Computed values

| formula | symmetry | system | method | remark | result |
|---|---|---|---|---|---|
| Hf4Fe | I4/m, #87 | at 6 GPa | HSE06 | - | DOS near E_F (about ±0.2 eV) 0.770 states/eV per atom; maximum atom-resolved spin moment 1.662 Bohr magnetons |
| Na2CdSnS4 | I-4 | +1.12% shear strain between [110] and [001] | r²SCAN+D3(BJ) | - | mean clamped-ion dielectric constant 4.151; zero-frequency electronic refractive index (directional average) 2.037 |
| RbInBr6 | P1 | - | HSE06 | - | computed band gap E_g 3.60 eV |
| CsTlO2 | R3m, #160 | - | PBEsol | - | orientationally averaged effective hole mass (harmonic average) 1.591 m0; Voigt–Reuss–Hill shear modulus 22.52 GPa; Young's modulus E in the Hill approximation 61.55 GPa; elastic constant C11 125.8 GPa; elastic constant C12 72.60 GPa |
| AuSnSb | F-43m, #216 | - | PBEsol | - | bulk modulus B 79 GPa |
| pyrite-type MgSe2 | - | - | LDA | doubtful: it includes the strain energy of another functional's geometry | structural energy difference relative to the Pnnm form -48.59 meV per atom |
| BaPtCu4 | P-6m2, #187 | - | TM | - | DOS near E_F (about ±0.2 eV) 0.287 states/eV per atom |
| WAgNi4 | F-43m, #216 | - | SevenNet-0 (machine-learned potential) | - | E_form 0.10 eV atom⁻¹ |
| MnPtCoNi5 | P4/mmm, #123 | - | HSE06 | - | DOS near E_F (about ±0.2 eV) 0.446 states/eV per atom; spin polarization around the Fermi energy -65.69 %; maximum atom-resolved spin moment 4.000 Bohr magnetons |
| Pb3SnTe4 | P4/mmm, #123 | - | PBEsol | - | volume 32.9 Å^3/atom |
| Ca6SnPbNF | F-43m, #216 | - | PBEsol | - | Voigt–Reuss–Hill shear modulus 40.03 GPa; Young's modulus E in the Hill approximation 94.08 GPa; maximum phonon frequency at Γ (simulation cell) 421.8 cm^-1; E_mix (ref. Ca6Pb2NF and Ca6Sn2NF, both Fm-3m) 0.309 meV per atom; polycrystalline Poisson's ratio ν (Hill average) 0.175; speed of sound (longitudinal, polycrystalline) 4.845 km s⁻¹ |
| Cs2SrFeO6 | Fm-3m, #225 | - | PBEsol | not the ground state; doubtful | volume 16.4 Å^3/atom |
| Mg3AuZn2 | P4/mmm, #123 | - | HSE12+SOC | doubtful: the k-mesh, or the interpolation on it, may be too coarse | DOS near E_F (about ±0.2 eV) 0.204 states/eV per atom |
| SrAl2H2 | P-3m1, #164 | - | HSEsol | - | computed band gap E_g 0.00 eV |
| CaGe2Te3 | Immm, #71 | - | PET-OMat-S (machine-learned potential) | - | E_form -0.56 eV atom⁻¹ |
| Ba3PtO4 | I4/mmm, #139 | - | SOGGA11 | - | elastic constant C44 -89.97 GPa |
| Pb3SnSe4 | R-3m, #166 | (0001) biaxial strain, ε = -2% | HSE06 | doubtful: the gap is so narrow that the bands may be crossed or inverted | computed direct band gap 0.356 eV |
| TiPt2Ni | I-4m2, #119 | - | HSE06 | - | computed band gap E_g 0.00 eV |
| Sr2ZnGa3Al4 | P-4m2, #115 | - | PBEsol | - | room-temperature resistivity 22.7 μΩ cm |
| BeHgMg2Se4 | R3m, #160 | - | r2SCAN | - | computed direct band gap 1.250 eV |
| silver tetrachlorogallate | I-4, #82 | - | PBEsol | - | volume 28.2 Å^3/atom |
| Rb3HCl2 | P-3m1, #164 | - | DSH | - | computed direct band gap 7.089 eV |
| AgBiSTe | R3m | - | r2SCAN | - | lowest ω_opt(Γ) (< 0 if imaginary) 54.94 cm^-1; mean clamped-ion dielectric constant 19.72; zero-frequency electronic refractive index (directional average) 4.441 |
| SrCa2TeO6 | R-3, #148 | - | DD-r²SCANH | - | computed direct band gap 7.274 eV |
| CuNiP | P4/nmm | - | PBEsol | - | lowest ω_opt(Γ) (< 0 if imaginary) 70.97 cm^-1 |
| Si5C | Cm, #8 | - | GFN1-xTB (tight binding) | - | volume 18.3 Å^3/atom |
| Ca2IrNiO6 | I4/m, #87 | - | r2SCAN | doubtful: the cell isn't fully relaxed | E_form -1.90 eV atom⁻¹ |
| Mo2IrSi3 | P4/mmm, #123 | - | HSE06 | without LO-TO splitting | ω_max(Γ) 382 cm^-1 |
| HfSTe | P-3m1 | - | optB88-vdW | - | computed band gap E_g 0.00 eV |
| LaIrAl6 | P4/mmm, #123 | - | r2SCAN | - | bulk modulus B 97 GPa |
| Mo3S3Se2Te | Cm | +0.75% biaxial strain in the (001) plane | rev-vdW-DF2 | - | computed band gap E_g 0.77 eV |
| NiCuTe | F-43m, #216 | at 5 GPa | LDA | - | DOS near E_F (about ±0.2 eV) 0.449 states/eV per atom; average v_F 6.786 10⁵ m/s |